formula & system & theory & remark & C-H bond distance [angstrom] & shortest C–C bond [angstrom] & longest C–C bond length [angstrom] & height relative to the topmost heavy atom of the surface before adsorption [angstrom] \\
\hline
(001) facet of monoclinic-phase HfO2, fluorinated to 7.6 bridging F per nm² & C atom (bonded to H and 2 C) of intact adsorbed acetylacetone (enol), coverage 0.95 per nm² & r²SCAN+rVV10 & one of several forms of this termination; the surface is metastable, as it has a lower form & 1.08 & 1.38 & 1.41 & 2.7 \\